Relaxed structures from a DFT study of N on O's site near the interface of Al2SiO5 on GaN(0001)

They can include metastable forms and reference structures, such as a clean host or a free molecule. Learned potentials proposed many of the starting structures, and made any amorphous part.

A periodic cell (Al30Ga75H4N76O75Si15, charge +3, net moment 2 μB), relaxed in r2SCAN:
275
Lattice="11.4785 0 0 -0.4415 11.47 0 0.5053 -0.5656 23.5528" pbc="T T T"
N 3.602 0.951 0.046
N 4.98 6.324 0.006
N 0.479 1.694 0.066
N 2.708 3.992 0.096
N 8.079 5.586 0.084
N 10.291 7.881 0.065
N 7.254 8.632 0.085
N 1.008 10.166 0.051
N 9.395 10.905 0.09
Ga 8.481 0.766 0.504
Ga 5.397 1.524 0.504
Ga 7.581 3.765 0.559
Ga 4.513 4.547 0.597
Ga 1.436 5.33 0.641
Ga 9.881 6.043 0.625
Ga 3.642 7.566 0.582
Ga 5.865 9.864 0.596
Ga 2.823 10.591 0.619
Ga 2.256 2.221 0.699
Ga 10.698 3.033 0.657
Ga 6.71 6.855 0.663
Ga 0.6 8.358 0.659
Ga 8.958 9.118 0.745
Ga -0.317 11.411 0.728
N 8.482 0.718 2.491
N 5.409 1.47 2.491
N 7.607 3.766 2.528
N 2.306 2.219 2.629
N 10.698 3.007 2.604
N 4.522 4.525 2.568
N 1.439 5.322 2.594
N 9.833 6.066 2.584
N 6.733 6.834 2.613
N 3.628 7.587 2.566
N 0.572 8.357 2.601
N 5.859 9.906 2.559
N 2.769 10.644 2.583
N 8.958 9.129 2.662
N -0.335 11.405 2.652
Ga 6.728 0.216 3.178
Ga 3.658 0.954 3.207
Ga 0.539 1.732 3.249
Ga 8.92 2.494 3.181
Ga 5.843 3.252 3.17
Ga 2.762 4.025 3.2
Ga 11.154 4.793 3.216
Ga 8.057 5.545 3.193
Ga 4.956 6.309 3.192
Ga 1.892 7.085 3.244
Ga 10.283 7.841 3.236
Ga 7.169 8.618 3.221
Ga 4.092 9.366 3.196
Ga 1.013 10.139 3.241
Ga 9.358 10.929 3.232
N 8.931 2.481 5.148
N 5.841 3.244 5.14
N 6.728 0.199 5.154
N 3.645 0.954 5.184
N 0.547 1.728 5.203
N 2.756 4.017 5.166
N 11.155 4.78 5.17
N 8.055 5.537 5.159
N 4.956 6.307 5.157
N 1.879 7.081 5.199
N 10.27 7.849 5.194
N 7.165 8.611 5.184
N 4.086 9.369 5.174
N 0.999 10.141 5.205
N 9.366 10.916 5.192
Ga 11.581 -0.056 5.801
Ga 8.481 0.716 5.805
Ga 5.411 1.474 5.793
Ga 2.319 2.242 5.8
Ga 10.691 3.003 5.789
Ga 7.603 3.748 5.77
Ga 4.523 4.524 5.779
Ga 1.44 5.288 5.8
Ga 9.826 6.049 5.768
Ga 6.719 6.812 5.771
Ga 3.653 7.581 5.803
Ga 0.56 8.354 5.811
Ga 8.931 9.122 5.79
Ga 5.845 9.887 5.795
Ga 2.771 10.639 5.814
N 7.601 3.729 7.733
N 4.521 4.517 7.746
N 9.836 6.045 7.723
N 6.715 6.798 7.737
N 11.572 -0.056 7.779
N 8.479 0.704 7.782
N 5.408 1.464 7.769
N 2.312 2.243 7.784
N 10.693 3 7.756
N 1.442 5.291 7.764
N 3.652 7.573 7.771
N 0.555 8.361 7.783
N 8.928 9.119 7.778
N 5.844 9.871 7.78
N 2.763 10.629 7.822
Ga 8.06 5.52 8.297
Ga 10.261 7.819 8.32
Ga 6.716 0.184 8.403
Ga 3.643 0.975 8.359
Ga 0.534 1.735 8.378
Ga 8.937 2.491 8.39
Ga 5.835 3.259 8.387
Ga 2.771 4.037 8.406
Ga 11.157 4.779 8.366
Ga 4.958 6.281 8.41
Ga 1.887 7.073 8.385
Ga 7.153 8.564 8.353
Ga 4.1 9.326 8.406
Ga 0.965 10.148 8.382
Ga 9.365 10.915 8.372
N 8.092 5.498 10.213
N 0.523 1.731 10.349
N 11.167 4.788 10.341
N 1.869 7.095 10.333
N 10.25 7.824 10.308
N 6.7 0.166 10.385
N 3.626 0.964 10.371
N 8.959 2.475 10.375
N 5.81 3.255 10.359
N 2.769 4.051 10.393
N 4.947 6.275 10.369
N 7.167 8.532 10.357
N 4.098 9.319 10.448
N 0.959 10.18 10.425
N 9.35 10.9 10.4
Ga 8.929 9.09 10.716
Ga 2.774 10.627 10.725
Ga 2.283 2.27 10.896
Ga 7.601 3.793 10.927
Ga 9.8 6.035 10.865
Ga 6.737 6.705 10.945
Ga 0.541 8.343 10.9
Ga 11.537 -0.014 11.028
Ga 8.448 0.72 10.979
Ga 5.395 1.473 10.961
Ga 10.709 3.026 10.976
Ga 1.441 5.329 10.967
Ga 5.883 9.831 11.012
Ga 4.532 4.531 11.109
Ga 3.627 7.508 11.092
O 6.861 5.977 12.585
N 7.385 3.081 12.691
O 9.753 5.804 12.75
O 0.254 8.339 12.677
O 2.206 2.184 12.762
O 3.497 7.098 12.843
O 6.351 9.646 12.81
O 11.195 0.425 12.876
O 8.28 0.655 12.877
O 5.271 1.429 12.859
O 11.054 3.206 12.896
O 1.212 5.45 12.873
O 4.311 4.078 12.985
H 7.862 9.734 13.181
Al 0.614 1.865 13.546
Al 11.12 4.899 13.454
O 8.851 9.731 13.454
Al 8.172 5.781 13.649
O 3.887 9.941 13.566
Al 6.871 1.414 13.71
Al 3.779 2.098 13.656
Al 9.68 0.062 13.798
Al 2.363 6.384 13.877
Si 5.427 9.738 14.139
Si 0.565 8.598 14.19
O 1.369 9.987 14.372
Si 4.465 4.585 14.543
O 3.232 0.701 14.551
Si 2.852 10.601 14.628
O 7.961 7.194 14.738
O 8.627 4.566 14.814
O 1.403 7.413 14.948
Al 8.976 8.61 14.882
O 6.257 -0.341 14.964
O 5.693 5.468 15.007
O 10.676 8.261 15.039
O 7.132 2.28 15.141
O 3.117 5.362 15.146
O 5.537 8.479 15.116
O 0.733 1.77 15.229
O 4.126 3.07 15.173
O 11.131 5.275 15.22
O 9.692 0.65 15.384
Al 6.339 7.01 15.517
Si 9.699 4.761 15.953
O 3.505 10.311 16.117
O 8.448 9.547 16.166
Al 11.493 6.893 16.323
Al 1.065 0.837 16.592
Si 6.689 2.443 16.634
Al 5.593 -0.308 16.715
O 10.056 3.349 16.711
Al 9.491 1.367 16.912
O 5.305 1.541 16.889
Al 3.592 2.47 16.889
O 9.596 6.137 16.866
O 0.738 10.586 16.873
O 1.815 3.527 16.99
Al 2.771 5.095 16.999
O 6.646 3.924 17.206
O 1.415 6.234 17.305
O 6.594 6.881 17.338
O 2.661 1.027 17.382
O 7.802 1.616 17.55
Al 11.677 3.281 17.595
O 11.197 8.128 17.577
Al 2.661 10.73 17.649
O 3.824 6.693 17.669
Si 8.101 9.82 17.683
O 6.498 10.277 17.688
O 11.27 1.437 17.831
O 4.046 3.976 17.773
Si 0.368 9.482 18.037
O 9.381 -0.256 18.155
Al 8.439 6.737 18.157
O 2.002 9.141 18.316
Si 5.28 6.993 18.413
Al 2.284 7.364 18.417
O 4.233 10.957 18.376
O 8.37 8.467 18.546
Al 5.621 4.14 18.604
O 11.238 4.204 18.986
O 5.121 8.402 19.14
Al 10.706 0.24 19.244
O 8.757 5.35 19.226
O 11.223 10.304 19.236
Al 5.499 10.158 19.26
Al 7.551 1.76 19.419
O 9.158 2.597 19.444
O 5.569 5.724 19.398
O 6.189 2.832 19.614
Si 9.748 4.147 19.618
O 7.159 0.083 19.983
O 2.075 6.947 20.022
O 10.675 0.96 20.9
O 5.372 10.048 21.108
O 10.159 3.882 21.238
O 1.771 -0.339 21.307
O 7.666 2.031 21.341
O 1.408 2.607 21.317
O 2.346 4.752 21.325
O 9.399 7.333 21.278
O 8.068 9.85 21.344
O 4.607 2.6 21.416
O 6.359 7.554 21.382
O 0.244 8.684 21.447
O 2.936 9.043 21.372
Al 9.447 2.212 21.537
Si 6.224 2.956 21.534
O 6.634 4.511 21.462
O 0.309 6.063 21.482
Si 2.434 6.384 21.485
O 4.076 6.71 21.452
Si 6.791 10.805 21.51
Al 0.48 4.275 21.628
Al 5.686 5.942 21.586
Al 4.617 8.483 21.615
Al 0.835 1.018 21.758
Al 3.056 3.221 21.802
Al 7.948 8.151 21.755
Si 1.534 9.623 21.826
Si 10.884 7.352 21.858
H 4.052 0.384 22.578
H 8.551 5.045 22.616
H 9.909 10.255 22.624
N 7.204 -0.316 23.269
N 9.478 1.979 23.43
N 6.321 2.727 23.425
N 2.342 6.556 23.372
N 11.699 4.207 23.539
N 4.64 8.77 23.539

A periodic cell (Al30Ga75H4N76O75Si15, charge +3, net moment 2 μB), relaxed in r2SCAN:
275
Lattice="11.4785 0 0 -0.4415 11.47 0 0.5053 -0.5656 23.5528" pbc="T T T"
N 7.269 8.6 0.033
N 1.028 10.151 0.044
N 3.613 0.936 0.051
N 0.494 1.676 0.07
N 2.716 3.971 0.108
N 8.095 5.555 0.069
N 10.315 7.854 0.061
N 9.412 10.879 0.083
N 4.973 6.288 0.368
Ga 8.498 0.739 0.504
Ga 5.415 1.481 0.507
Ga 7.589 3.733 0.558
Ga 9.903 6.015 0.628
Ga 3.602 7.6 0.597
Ga 5.908 9.853 0.591
Ga 2.832 10.593 0.63
Ga 2.263 2.197 0.712
Ga 10.715 3.016 0.663
Ga 4.496 4.449 0.678
Ga 1.45 5.31 0.661
Ga 6.785 6.849 0.672
Ga 0.605 8.351 0.676
Ga 8.97 9.094 0.727
Ga -0.305 11.393 0.728
N 8.496 0.699 2.49
N 5.421 1.448 2.492
N 7.617 3.753 2.527
N 5.879 9.887 2.55
N 2.311 2.202 2.635
N 10.712 2.994 2.606
N 4.521 4.492 2.624
N 1.45 5.309 2.607
N 9.845 6.053 2.582
N 6.757 6.824 2.621
N 3.63 7.586 2.576
N 0.579 8.346 2.607
N 8.968 9.11 2.647
N 2.778 10.631 2.58
N -0.325 11.388 2.648
Ga 6.741 0.199 3.181
Ga 3.667 0.94 3.214
Ga 8.932 2.48 3.179
Ga 5.862 3.224 3.189
Ga 2.754 4.001 3.234
Ga 11.162 4.779 3.227
Ga 8.073 5.527 3.204
Ga 4.966 6.299 3.193
Ga 10.292 7.829 3.248
Ga 7.186 8.61 3.237
Ga 4.106 9.364 3.204
Ga 9.372 10.909 3.235
Ga 0.546 1.711 3.26
Ga 1.894 7.075 3.261
Ga 1.022 10.127 3.253
N 6.734 0.193 5.146
N 8.939 2.477 5.14
N 5.851 3.237 5.146
N 4.96 6.304 5.149
N 3.647 0.943 5.173
N 0.553 1.709 5.207
N 2.751 4 5.184
N 11.156 4.775 5.174
N 8.065 5.535 5.162
N 1.881 7.077 5.205
N 10.281 7.844 5.206
N 7.177 8.609 5.196
N 4.089 9.366 5.165
N 1.004 10.131 5.203
N 9.379 10.9 5.196
Ga 11.596 -0.073 5.825
Ga 8.491 0.709 5.789
Ga 5.405 1.464 5.79
Ga 2.325 2.219 5.821
Ga 10.702 2.991 5.788
Ga 7.613 3.746 5.774
Ga 4.523 4.52 5.776
Ga 1.442 5.284 5.809
Ga 9.833 6.046 5.785
Ga 6.72 6.805 5.769
Ga 3.658 7.581 5.806
Ga 0.573 8.356 5.84
Ga 8.943 9.112 5.813
Ga 5.84 9.886 5.799
Ga 2.77 10.634 5.828
N 5.389 1.468 7.744
N 10.705 2.991 7.744
N 7.607 3.749 7.731
N 4.509 4.524 7.731
N 9.84 6.051 7.74
N 6.705 6.804 7.727
N 11.587 -0.076 7.803
N 8.49 0.712 7.753
N 2.315 2.215 7.792
N 1.44 5.289 7.758
N 3.653 7.576 7.756
N 0.578 8.371 7.812
N 8.939 9.108 7.825
N 5.822 9.886 7.768
N 2.751 10.627 7.799
Ga 8.055 5.546 8.308
Ga 7.119 8.579 8.321
Ga 6.715 0.212 8.359
Ga 3.644 0.933 8.415
Ga 0.537 1.721 8.391
Ga 8.944 2.5 8.367
Ga 5.824 3.26 8.355
Ga 2.759 4.017 8.387
Ga 11.162 4.767 8.363
Ga 4.943 6.286 8.401
Ga 1.905 7.063 8.398
Ga 10.307 7.811 8.351
Ga 4.057 9.338 8.432
Ga 9.37 10.934 8.366
Ga 1.002 10.155 8.482
N 8.072 5.568 10.232
N 6.706 0.229 10.305
N 8.959 2.501 10.332
N 5.806 3.272 10.303
N 11.161 4.776 10.319
N 1.898 7.064 10.332
N 7.13 8.574 10.329
N 3.633 0.922 10.391
N 0.505 1.709 10.361
N 2.736 4.019 10.358
N 4.939 6.27 10.366
N 10.302 7.832 10.391
N 4.056 9.306 10.396
N 9.321 10.909 10.417
Ga 8.917 9.078 10.548
N 0.982 10.185 10.514
Ga 7.597 3.797 10.844
Ga 5.386 1.491 10.933
Ga 2.29 2.224 10.877
Ga 9.814 6.023 10.88
Ga 6.708 6.757 10.903
Ga 5.805 9.901 10.879
Ga 8.428 0.759 10.958
Ga 10.707 3.022 10.973
Ga 4.491 4.512 11.03
Ga 1.433 5.308 10.96
Ga 0.62 8.34 10.968
Ga 11.517 -0.034 11.055
Ga 3.642 7.523 11.128
Ga 2.819 10.612 11.143
O 6.091 10.148 12.636
O 2.22 2.105 12.743
N 7.528 3.838 12.719
O 9.794 5.724 12.736
O 6.856 6.483 12.706
O 5.414 1.746 12.817
O 1.015 8.171 12.768
O 11.077 0.404 12.904
O 8.319 1.037 12.852
O 11.077 3.172 12.888
O 4.174 4.14 12.895
O 1.181 5.461 12.854
O 3.592 7.074 12.907
O 3.34 10.466 12.918
H 8.025 9.793 12.951
Al 0.62 1.812 13.512
Al 7.043 2.188 13.451
Al 11.143 4.847 13.494
Al 8.193 5.468 13.538
Al 3.838 2.234 13.599
Al 2.145 6.672 13.775
Al 9.554 0.301 13.908
O 8.154 9.99 13.896
Si 0.545 8.812 14.178
Si 6.264 9.994 14.185
Al 6.309 7.015 14.33
O 10.45 8.863 14.334
Si 4.251 4.75 14.425
O 1.294 10.216 14.422
Si 2.829 10.817 14.395
O 3.393 0.917 14.672
O 8.099 7.049 14.665
O 5.541 5.562 14.849
O 5.833 8.59 14.767
O 8.739 4.482 14.886
Al 8.895 8.554 14.977
O 7.147 2.295 15.12
O 4.072 3.244 15.12
O 2.911 5.493 15.053
O 1.123 7.54 15.088
O 6.465 -0.313 15.207
O 0.693 1.684 15.184
O 11.196 5.226 15.272
O 9.642 0.692 15.532
O 3.521 10.296 15.846
Si 9.764 4.725 16.029
O 8.477 9.422 16.348
Al 0.091 6.73 16.447
Al 1.008 0.814 16.582
Si 6.66 2.421 16.595
Al 5.556 -0.322 16.704
Al 3.552 2.388 16.71
O 5.27 1.524 16.847
O 10.083 3.33 16.833
O 1.733 3.488 16.882
Al 2.725 5.029 16.901
O 9.694 6.095 16.944
O 0.712 10.565 16.863
Al 9.456 1.38 17.071
O 6.549 3.901 17.163
O 2.639 0.967 17.297
O 11.072 8.173 17.312
O 1.447 6.179 17.432
Al 2.586 10.63 17.386
O 3.872 6.587 17.473
O 6.749 6.82 17.518
O 7.742 1.653 17.607
Al 11.699 3.233 17.679
O 3.928 3.868 17.723
Si 8.114 9.769 17.847
O 11.296 1.393 17.9
O 6.501 10.223 17.866
Si 0.335 9.405 17.955
O 9.364 -0.258 18.246
Al 8.431 6.733 18.177
Si 5.317 6.906 18.214
O 1.971 9.024 18.16
O 4.134 10.796 18.227
Al 2.465 7.32 18.405
Al 5.483 4.039 18.51
O 8.439 8.448 18.735
O 11.32 4.207 19.06
O 4.898 8.219 19.061
Al 5.304 9.917 19.161
O 11.204 10.17 19.205
Al 10.74 0.152 19.29
O 8.787 5.34 19.281
O 5.393 5.633 19.307
O 9.228 2.606 19.422
Al 7.566 1.914 19.479
Si 9.803 4.156 19.641
O 6.16 2.947 19.681
O 2.238 6.945 20.027
O 7.355 0.324 20.208
O 10.694 0.941 20.92
Al 5.619 6.027 21.016
O 5.458 10.004 20.962
O 1.749 -0.353 21.29
O 1.438 2.591 21.325
O 10.214 3.887 21.262
O 2.424 4.723 21.33
O 9.463 7.262 21.285
O 6.398 7.545 21.264
O 8.12 9.809 21.342
O 7.726 2.433 21.376
O 0.302 8.649 21.439
O 2.991 9.109 21.358
O 4.603 2.438 21.459
O 0.441 6.068 21.485
Si 2.438 6.354 21.509
Si 6.86 10.789 21.469
Al 9.478 2.228 21.554
Si 6.158 3.004 21.599
Al 0.533 4.247 21.613
O 4.114 6.716 21.598
O 6.221 4.621 21.713
Al 8 8.107 21.689
Al 4.632 8.508 21.659
Al 0.845 1.011 21.766
Al 3.093 3.176 21.813
Si 1.561 9.624 21.819
Si 10.945 7.325 21.862
H 4.07 0.394 22.583
H 8.593 5.028 22.602
H 9.916 10.239 22.616
N 7.221 -0.351 23.246
N 9.494 1.952 23.441
N 2.347 6.544 23.396
N 6.314 2.697 23.469
N 11.725 4.19 23.533
N 4.671 8.778 23.543

A periodic cell (Al30Ga75H4N76O75Si15, charge +2, net moment 1 μB), relaxed in r2SCAN:
275
Lattice="11.4785 0 0 -0.4415 11.47 0 0.5053 -0.5656 23.5528" pbc="T T T"
N 3.583 0.92 0.044
N 4.974 6.29 -0.001
N 0.994 10.131 0.048
N 0.469 1.659 0.077
N 2.7 3.958 0.087
N 8.068 5.548 0.088
N 10.28 7.838 0.063
N 7.243 8.607 0.066
N 9.38 10.868 0.092
Ga 8.455 0.715 0.521
Ga 5.379 1.492 0.507
Ga 7.566 3.73 0.573
Ga 4.507 4.512 0.593
Ga 1.419 5.289 0.634
Ga 9.874 5.999 0.623
Ga 3.634 7.532 0.581
Ga 5.852 9.833 0.593
Ga 2.807 10.559 0.623
Ga 2.242 2.191 0.708
Ga 10.686 2.998 0.668
Ga 6.705 6.828 0.659
Ga 0.587 8.322 0.657
Ga 8.945 9.079 0.744
Ga -0.334 11.374 0.737
N 8.459 0.677 2.499
N 5.387 1.437 2.489
N 7.587 3.73 2.535
N 2.281 2.184 2.632
N 10.678 2.968 2.611
N 4.503 4.489 2.561
N 1.418 5.286 2.586
N 9.818 6.028 2.581
N 6.717 6.802 2.607
N 3.606 7.552 2.557
N 0.555 8.322 2.592
N 5.839 9.874 2.551
N 2.746 10.61 2.578
N 8.941 9.093 2.658
N -0.356 11.37 2.655
Ga 6.705 0.181 3.191
Ga 3.635 0.919 3.215
Ga 8.9 2.455 3.195
Ga 5.821 3.216 3.18
Ga 2.74 3.989 3.207
Ga 11.135 4.754 3.227
Ga 8.04 5.513 3.199
Ga 4.937 6.276 3.188
Ga 1.869 7.05 3.248
Ga 10.268 7.806 3.241
Ga 7.151 8.588 3.226
Ga 4.069 9.334 3.197
Ga 9.339 10.892 3.249
Ga 0.517 1.692 3.271
Ga 0.99 10.103 3.253
N 5.814 3.209 5.144
N 4.928 6.273 5.146
N 6.704 0.169 5.158
N 3.614 0.919 5.178
N 0.515 1.684 5.222
N 8.905 2.443 5.159
N 2.724 3.976 5.168
N 11.128 4.739 5.176
N 8.036 5.505 5.161
N 1.848 7.047 5.195
N 10.255 7.818 5.188
N 7.142 8.583 5.179
N 4.054 9.338 5.161
N 0.967 10.108 5.203
N 9.342 10.883 5.201
Ga 11.553 -0.103 5.85
Ga 8.458 0.676 5.834
Ga 5.375 1.434 5.804
Ga 2.289 2.197 5.823
Ga 10.662 2.964 5.816
Ga 7.578 3.715 5.778
Ga 4.49 4.491 5.777
Ga 1.412 5.255 5.809
Ga 9.811 6.026 5.778
Ga 6.691 6.784 5.765
Ga 3.623 7.553 5.8
Ga 0.537 8.329 5.843
Ga 8.913 9.086 5.806
Ga 5.81 9.855 5.804
Ga 2.734 10.605 5.83
N 7.569 3.705 7.742
N 4.474 4.483 7.737
N 9.826 6.029 7.722
N 6.681 6.774 7.721
N 3.618 7.543 7.749
N 11.535 -0.111 7.825
N 8.454 0.669 7.81
N 5.358 1.427 7.766
N 2.268 2.188 7.799
N 10.65 2.962 7.786
N 1.406 5.252 7.765
N 0.543 8.342 7.803
N 8.913 9.077 7.767
N 5.797 9.847 7.767
N 2.718 10.597 7.8
Ga 8.049 5.513 8.264
Ga 7.135 8.56 8.34
Ga 6.675 0.154 8.405
Ga 3.599 0.905 8.416
Ga 0.488 1.682 8.412
Ga 8.891 2.459 8.425
Ga 5.788 3.22 8.367
Ga 2.723 3.984 8.4
Ga 11.123 4.747 8.385
Ga 4.914 6.256 8.378
Ga 1.865 7.038 8.394
Ga 10.252 7.807 8.384
Ga 4.035 9.306 8.432
Ga 9.32 10.846 8.45
Ga 0.963 10.122 8.483
N 8.085 5.527 10.177
N 5.761 3.223 10.331
N 1.877 7.032 10.329
N 10.284 7.799 10.34
N 7.126 8.533 10.285
N 6.648 0.15 10.38
N 3.58 0.903 10.387
N 0.449 1.68 10.391
N 2.708 3.985 10.382
N 11.128 4.744 10.359
N 4.919 6.23 10.353
N 4.023 9.276 10.389
N 9.264 10.835 10.446
N 8.87 2.485 10.451
N 0.946 10.157 10.518
Ga 6.707 6.74 10.753
Ga 5.336 1.44 10.945
Ga 2.238 2.19 10.9
Ga 7.512 3.81 10.857
Ga 9.8 6.03 10.898
Ga 5.797 9.791 10.931
Ga 8.386 0.682 11.005
Ga 10.656 2.995 11.01
Ga 4.459 4.49 11.041
Ga 1.411 5.288 10.965
Ga 0.572 8.302 10.95
Ga 8.876 8.987 11.022
Ga 11.448 -0.084 11.06
Ga 3.622 7.501 11.116
Ga 2.783 10.583 11.12
O 6.942 6.002 12.548
H 8.883 8.585 12.508
N 7.253 4.627 12.621
O 5.934 9.602 12.72
O 5.307 1.658 12.84
O 2.167 2.134 12.779
O 9.805 5.755 12.813
O 1.021 8.166 12.759
O 11.021 0.377 12.927
O 8.173 0.852 12.906
O 11.034 3.162 12.931
O 4.229 4.17 12.945
O 1.206 5.431 12.88
O 3.579 7.038 12.88
O 3.353 10.571 12.886
Al 0.554 1.781 13.545
Al 11.166 4.836 13.502
Al 3.779 2.309 13.626
Al 6.702 1.242 13.835
Al 8.298 5.643 13.795
Al 2.172 6.652 13.781
Al 9.491 0.127 13.918
O 8.09 10.02 14.112
Si 0.605 8.827 14.171
Si 6.433 9.805 14.183
O 10.534 8.931 14.402
O 1.366 10.22 14.425
Si 2.874 10.867 14.378
Si 4.352 4.815 14.468
O 3.396 0.968 14.711
O 8.088 7.12 14.783
O 6.377 -0.232 14.883
O 5.625 5.661 14.926
Al 8.938 8.682 14.917
O 7.052 2.437 14.987
O 8.722 4.507 15.026
O 3 5.542 15.106
O 1.168 7.544 15.089
O 0.706 1.679 15.22
O 4.116 3.296 15.156
O 5.995 8.674 15.229
O 11.223 5.229 15.288
O 9.612 0.727 15.495
Al 6.461 7.041 15.575
O 3.598 10.332 15.817
Si 9.833 4.729 16.096
Al 0.159 6.749 16.448
Si 6.705 2.482 16.528
O 8.81 9.248 16.499
Al 5.635 -0.36 16.604
Al 1.104 0.821 16.602
Al 3.651 2.396 16.742
O 5.351 1.516 16.768
O 10.167 3.336 16.879
Al 2.802 5.018 16.943
O 0.807 10.568 16.872
Al 9.528 1.402 17.042
O 1.801 3.483 16.954
O 9.758 6.118 16.986
O 6.619 3.935 17.167
O 2.723 0.981 17.336
O 1.505 6.154 17.423
O 6.703 6.85 17.378
O 11.211 8.132 17.427
Al 2.698 10.643 17.401
O 7.79 1.644 17.482
O 3.923 6.647 17.642
O 6.589 10.238 17.641
Al 0.292 3.217 17.753
O 4.033 3.892 17.754
Si 8.179 9.757 17.843
O 11.351 1.375 17.911
Si 0.434 9.424 17.981
Al 8.533 6.749 18.243
O 2.073 9.058 18.196
O 4.264 10.826 18.181
O 9.376 -0.25 18.288
Si 5.361 6.944 18.415
Al 2.43 7.317 18.446
Al 5.599 4.088 18.576
O 8.323 8.434 18.809
O 5.15 8.361 19.112
O 11.322 4.121 19.164
O 8.816 5.302 19.249
Al 5.51 10.12 19.189
O 11.252 10.185 19.203
Al 10.781 0.154 19.292
Al 7.553 1.728 19.372
O 9.178 2.54 19.381
O 5.595 5.668 19.397
O 6.204 2.809 19.6
Si 9.761 4.074 19.659
O 7.1 0.063 19.941
O 2.078 6.944 20.042
O 10.685 0.905 20.928
O 5.349 10.015 21.061
O 1.743 -0.382 21.301
O 7.673 1.981 21.313
O 1.416 2.562 21.308
O 10.104 3.795 21.282
O 2.338 4.721 21.307
O 9.385 7.315 21.279
O 8.047 9.86 21.337
O 4.611 2.589 21.396
O 4.085 6.674 21.441
O 6.351 7.53 21.375
O 2.932 9.021 21.37
Si 6.232 2.926 21.519
O 6.656 4.479 21.465
O 0.26 6.008 21.455
Si 2.45 6.348 21.49
O 0.24 8.634 21.45
Si 6.751 10.793 21.485
Al 9.438 2.127 21.585
Al 0.461 4.228 21.582
Al 5.699 5.908 21.588
Al 4.612 8.457 21.613
Al 7.938 8.15 21.727
Al 0.843 0.986 21.78
Al 3.055 3.193 21.794
Si 1.522 9.582 21.827
Si 10.871 7.306 21.857
H 4.032 0.351 22.576
H 8.538 4.997 22.621
H 9.893 10.226 22.626
N 7.173 -0.345 23.254
N 6.316 2.69 23.411
N 2.332 6.52 23.358
N 9.459 1.926 23.459
N 11.689 4.162 23.518
N 4.627 8.738 23.531
